First-principles data

r2SCAN molecular dynamics gives one impact of a neutral 15 eV He atom on pristine W(100) (incident along the normal, on a line that passes 1.36 Å from W at the top and 1.23 Å from W 1.5 Å below the top, slab at 0 K, depths below the host's highest atom, negative above it) (remark: one trajectory, not a mean) a kinetic energy of the projectile at t = 0.5 fs of 14.97 eV, a kinetic energy of the projectile at t = 2.9 fs of 14.87 eV, a kinetic energy of the projectile at t = 5.3 fs of 14.62 eV, a kinetic energy of the projectile at t = 7.8 fs of 13.90 eV, a kinetic energy of the projectile at t = 10.4 fs of 11.53 eV and a kinetic energy of the projectile at t = 13.3 fs of 10.19 eV.

r2SCAN molecular dynamics predicts that one impact of a neutral 5 eV Cl atom on bare Si(100), with buckled dimers (p(2×2)) (incident along the normal, aimed at a point 0.1 Å from the highest Si atom, on a line that passes 0.10 Å from Si at the top and 1.82 Å from Si 1.4 Å below the top, slab at 0 K, depths below the host's highest atom, negative above it) (remark: one trajectory, not a mean) has a kinetic energy of the projectile at t = 1.3 fs of 5.73 eV, a kinetic energy of the projectile at t = 12.4 fs of 6.29 eV, a kinetic energy of the projectile at t = 22.8 fs of 7.55 eV, a kinetic energy of the projectile at t = 32.3 fs of 7.77 eV, a kinetic energy of the projectile at t = 38.6 fs of 2.37 eV and a kinetic energy of the projectile at t = 67.6 fs of 0.17 eV.

r2SCAN molecular dynamics gives one impact of a neutral 6.8 eV Xe atom on pristine Pt(111) (incident at 30° from the normal, on a line that passes 0.53 Å from Pt at the top and 0.58 Å from Pt 2.3 Å below the top, slab at 0 K, depths below the host's highest atom, negative above it) (remark: one trajectory, not a mean) a kinetic energy of the projectile at t = 1.3 fs of 6.86 eV, a kinetic energy of the projectile at t = 24 fs of 6.90 eV, a kinetic energy of the projectile at t = 44.4 fs of 6.88 eV, a kinetic energy of the projectile at t = 65 fs of 6.55 eV, a kinetic energy of the projectile at t = 86.6 fs of 5.11 eV and a kinetic energy of the projectile at t = 107.6 fs of 1.05 eV.

r2SCAN molecular dynamics predicts that one impact of a neutral 5 eV F atom on HfO2(-111) (monoclinic, clean surface) (incident along the normal, aimed at a point 0.1 Å from the highest Hf atom, on a line that passes 1.69 Å from O at the top and 0.10 Å from Hf 0.9 Å below the top, slab at 0 K, depths below the host's highest atom, negative above it) (remark: the total energy wasn't well conserved; one trajectory, not a mean) has a kinetic energy of the projectile at t = 49.2 fs of 3.62 eV, a kinetic energy of the projectile at t = 60.7 fs of 2.32 eV and a kinetic energy of the projectile at t = 74.4 fs of 1.89 eV.

r2SCAN molecular dynamics predicts that one impact of a neutral 15 eV Ar atom on amorphous SiO2 with free OH at a surface density of 1.4 groups/nm² (incident along the normal, aimed at a point 0.1 Å from the highest Si atom, on a line that passes 1.28 Å from O at the top and 1.96 Å from H 0.1 Å above the top, slab at 0 K, depths below the host's highest atom, negative above it) (remark: one trajectory, not a mean; a learned potential made the glass) has a kinetic energy of the projectile at t = 1.3 fs of 15.01 eV, a kinetic energy of the projectile at t = 8.8 fs of 14.87 eV, a kinetic energy of the projectile at t = 16.3 fs of 13.78 eV, a kinetic energy of the projectile at t = 25.3 fs of 9.06 eV, a kinetic energy of the projectile at t = 35.8 fs of 2.36 eV and a kinetic energy of the projectile at t = 40.3 fs of 0.93 eV.

r2SCAN molecular dynamics predicts that one impact of a neutral 5 eV Ar atom on (0001) plane of graphite (incident at 45° from the normal, on a line that passes 1.47 Å from C at the top and 0.92 Å from C at the top, slab at 0 K, depths below the host's highest atom, negative above it) (remark: the total energy wasn't well conserved; one trajectory, not a mean) has a kinetic energy of the projectile at t = 80.6 fs of 2.48 eV, a kinetic energy of the projectile at t = 98.8 fs of 2.64 eV, a kinetic energy of the projectile at t = 117 fs of 2.72 eV, a kinetic energy of the projectile at t = 135.2 fs of 2.74 eV and a kinetic energy of the projectile at t = 153.3 fs of 2.75 eV.

r2SCAN molecular dynamics predicts that one impact of a neutral 25 eV Ar atom on Si3N4 (amorphous, with F and NH, rearranged) (incident along the normal, aimed at a point 0.1 Å from the middle of the widest gap between the top atoms, on a line that passes 0.24 Å from H 1.7 Å below the top and 0.37 Å from N 2.5 Å below the top, slab at 0 K, depths below the host's highest atom, negative above it) (remark: the total energy wasn't well conserved; one trajectory, not a mean; a learned potential made the glass) has a kinetic energy of the projectile at t = 41.4 fs of 3.54 eV, a kinetic energy of the projectile at t = 57.8 fs of 2.58 eV, a kinetic energy of the projectile at t = 97.6 fs of 1.87 eV, a kinetic energy of the projectile at t = 144.1 fs of 1.53 eV, a kinetic energy of the projectile at t = 184.5 fs of 2.09 eV and a kinetic energy of the projectile at t = 224 fs of 2.13 eV.

r2SCAN molecular dynamics gives one impact of a neutral 25 eV H atom on pristine Cu(111) (incident along the normal, on a line that passes 0.71 Å from Cu at the top and 1.90 Å from Cu at the top, slab at 0 K, depths below the host's highest atom, negative above it) (remark: the total energy wasn't well conserved; one trajectory, not a mean; leaves out the loss to the electrons, which may be larger) a kinetic energy of the projectile at t = 26.6 fs of 23.47 eV.